Computed values

Formula; Symmetry; Theory; Result
MnCoPt6Pd2Ni2; Pm; MACE-MPA-0 (machine-learned potential); "G_Hill 75.06 GPa; Young's modulus (Voigt–Reuss–Hill average) 200.8 GPa; frequency of the highest optical mode at Γ in the computed cell 221.7 cm-1; Hill-averaged Poisson ratio 0.338; longitudinal wave velocity of the polycrystalline aggregate 4.451 km/s; vt (polycrystal) 2.203 km/s"
monoclinic GaAl₃In₂Te₅Se; Cm, no. 8; PET-OMAD-S+D3(BJ) (machine-learned potential); "G_Hill 16.78 GPa; Young's modulus (Voigt–Reuss–Hill average) 42.30 GPa; frequency of the highest optical mode at Γ in the computed cell 381.6 cm-1; mixing enthalpy with respect to Cm In₂Ga₄Te₅Se and Cm In₂Al₄Te₅Se -7.684 meV per atom; Hill-averaged Poisson ratio 0.260"
tetragonal Zr₂AsN; P4/mmm, no. 123; PET-OMat-S (machine-learned potential); "G_Hill 86.14 GPa; Young's modulus (Voigt–Reuss–Hill average) 219.6 GPa; C11 273.6 GPa; C12 145.3 GPa; C13 68.69 GPa; C33 349.6 GPa"
tetragonal AuNaC₂; P4/mmm, no. 123; r²SCAN; "G_Hill 25.17 GPa; Young's modulus (Voigt–Reuss–Hill average) 65.13 GPa; Hill-averaged Poisson ratio 0.294"